Computed values

O-vacancy defect near the interface between Al₂O₃ and In₀.₅Ga₀.₅As(110), 3.3 Å into the amorphous Al2O3 from interface 2, the lower (110) face of In0.5Ga0.5As against Al2O3, at a site bonded to 3 Al; HISS (remark: one site in one model; shallow levels aren't counted); stable charge across the gap of In0.5Ga0.5As: 0.00 e